ZrW2MoSe3S5 in Pm, +1% uniaxial strain along [100] / r2SCAN+D3(BJ) / cell volume per atom 20 A^3/atom
Fe7Pt intermetallic in Pmmm, no. 47 / PET-OMat-S (machine-learned potential) / cell volume per atom 12 A^3/atom
PtCd8 intermetallic in I4/mmm, no. 139 / optPBE-vdW / cell volume per atom 21 A^3/atom
CoAu3Al4 intermetallic in P-3m1, no. 164 / PET-OMat-S (machine-learned potential) / cell volume per atom 18 A^3/atom
Ni2CoCuIn2 in P3m1 / SevenNet-l3i5 (machine-learned potential) / cell volume per atom 14 A^3/atom
AcAgTeO6 in P312 / MACE-MPA-0 (machine-learned potential) / cell volume per atom 16 A^3/atom
BaAg2GeSSe3 in Cm, no. 8, -2.25% uniaxial strain along [100] / r²SCAN / cell volume per atom 26 A^3/atom
cobalt vanadium oxide CoVO4 in Cmmm, no. 65, -1% biaxial strain in the (100) plane / PBEsol / cell volume per atom 9 A^3/atom